First-principles data

anatase TiO$_2$(001) hydroxylated to 4.7 terminal OH groups/nm², C atom (in C11H19O2Ti; bonded to 3 H and O) of the adsorbed product of the step O-Ti(C5Me5)(OMe)2* + H2O → O-Ti(C5Me5)(OH)(OMe)* + MeOH (earlier: Ti(C5Me5)(OMe)3 binds at O-H and loses OMe as MeOH), adsorption density 0.78 nm⁻²; r2SCAN+rVV10 (remark: the real surface's full reconstruction is left out; the product may have lower forms); C-H bond distance: 1.09 angstrom; C-O bond distance: 1.40 angstrom; height above the topmost non-hydrogen atom of the adsorbate-free surface: 2.1 angstrom
o-phase Hf$_{0.5}$Zr$_{0.5}$O$_2$ MIM stack (TiN(111) electrodes, O excess of 5.6 atoms nm⁻²), N atom (bonded to 3 Ti at 1.93 to 2.00 Å and 1 Hf at 2.08 Å; 2.3 Å from the defect's centre; 0.7 Å outside the electrode's outer plane that the polarization points towards) at interstitial F (1.6 Å into the electrode from the electrode's outer plane that the polarization points towards) in a stack; r2SCAN ΔSCF (remark: atoms' shifts narrowly missed their lab check; one small model of the interface; the oxide has a head-to-head domain wall; includes a wider rearrangement of the stack; atoms move off their sites; the defect has rebonded away from its first site); N 1s core-electron binding energy (CEBE) from the Fermi level, with one-line calibration to experiment: 396.01 eV; N 1s core-electron binding energy (CEBE) minus its mean inside the electrode without the defect: -0.96 eV
supported In_6 cluster on bare InP(110), unreacted adsorbed state; rev-vdW-DF2 (remark: the same calculation in r2SCAN+rVV10 missed its lab check; the flat form isn't level); energy of the heaped or upright form relative to the flat-lying form: 0.55 eV
the reaction CH2CH(CH2)O* → CH2CHCH2* + O* on Ir(100); harmonic transition-state theory on rev-vdW-DF2 (remark: this method missed its lab check on barriers); log10(k$_f$/s⁻¹) at 200 °C: 7.5; log10(k$_f$/s⁻¹) at 300 °C: 8.6; log10(k$_f$/s⁻¹) at 400 °C: 9.4; 300 °C reverse rate constant per site at unit coverages, log10(k/s⁻¹): 5.1
C (Fd-3m), O on C's site, net spin 1 μB at charge -1 and 0 μB at charge -2; DD-r2SCAN (remark: such values missed their lab check); PL band width W(0 K) for hole capture by the -2 state: 0.13 eV
initially clean W(110) with 7.1 F atoms added per nm², recoil ejection of WF2 from the surface, 12.25 eV outward recoil normal to the surface applied to all of WF$_2$ including shared ligands, one trajectory, 10 W-W and 3 F-W bonds to the surface, W 1.55 Å below the highest atom, A = 0.85 nm², T = 0 K; r2SCAN molecular dynamics; normal kinetic energy of WF$_2$ at 16.32 fs: 10.46 eV; normal kinetic energy of WF$_2$ at 33.66 fs: 7.99 eV; normal kinetic energy of WF$_2$ at 54.76 fs: 5.98 eV; normal kinetic energy of WF$_2$ at 79.75 fs: 4.15 eV; normal kinetic energy of WF$_2$ at 108.87 fs: 2.54 eV; normal kinetic energy of WF$_2$ at 141.99 fs: 2.13 eV
polar orthorhombic (Pca21) HfO2 with Y on 6.25% of the cation sites and Ta on 6.25% of the cation sites, (001) film at +2% biaxial strain, one quasi-random Hf28Y2Ta2O64 cell, uniform polarization reversal with oxygen crossing the cation planes, through Pbcm; HSE06 on r2SCAN+rVV10 geometries; calculated E$_{gap}$ (at the transition state): 5.06 eV
the reaction CH3OH* → CH2OH* + H* on Ru(0001) precovered with 1.3 dmbd per nm², 1.59 nm² cell, dmbd: 2,3-dimethylbutadiene; harmonic transition-state theory on r2SCAN+rVV10//rev-vdW-DF2 (remark: the same calculation in rev-vdW-DF2 missed its lab check on clean surfaces' barriers; any barrier to entering the layer is left out); common logarithm of the reaction probability per surface collision from the gas phase at 300 °C, layer blocking not included: -2.4
rock-salt PbSe (Fm-3m), H on Se's site; HSE06; H–Pb nearest-neighbour bond length for charge +1: 2.24 angstrom; distance of the H atom from the lattice site, charge +1: 1.03 angstrom
a-GaZnO (Ga:Zn = 1:1), 90 O atoms, quenched structure 6, no defects; r²SCAN (remark: not checked against measurements; a learned potential made the glass); mean O 1s core-level binding-energy shift in the initial-state approximation for the 34 sites coordinated by 2 Ga and 1 Zn, referenced to the mean of all O sites: 0.00 eV; mean O 1s core-level binding-energy shift in the initial-state approximation for the 5 sites coordinated by 2 Ga and 2 Zn, referenced to the mean of all O sites: 0.60 eV; initial-state O 1s core-electron binding energy (CEBE) relative to the mean of all O atoms, averaged across the 9 with bonds to 3 Ga: 0.36 eV; mean O 1s core-level binding-energy shift in the initial-state approximation for the 22 sites coordinated by 1 Ga and 2 Zn, referenced to the mean of all O sites: -0.37 eV; mean O 1s core-level binding-energy shift in the initial-state approximation for the 15 sites coordinated by 1 Ga and 3 Zn, referenced to the mean of all O sites: 0.18 eV
SiF$_2$(ads) → SiF(ads) + F(ads) on C54-TiSi$_2$(131) (Si/Ti termination, a < b < c); RPBE//rev-vdW-DF2 (remark: not checked against measurements); surface reaction energy ΔE, each adsorbate in its own cell: -0.43 eV
clean Si(001)-2×1, with its top layer of P, neutral Te atom on Si's site, 2.36 nm² cell; r2SCAN+rVV10 (remark: includes a rearrangement of the surface); mean bond length of Te to its host neighbors in the fourth layer, inter-row site: 2.63 angstrom